Q: What does HSE06 give for BaAgNiMn3F11 (R3c)?
A: The calculated least direct gap is 3.73 eV.

Task: estimate the HSEsol result for monoclinic silver vanadium oxide (Ag3VO4) (Cc).
Answer: calculated least direct gap 2.86 eV, density 6.20 g/cm³ and energy above competing phases 43 meV/atom